BiScSe2Te (space group R3m), sheet, 2 layers
functional: r²SCAN
remark: doubtful
ionization energy: 6.00 eV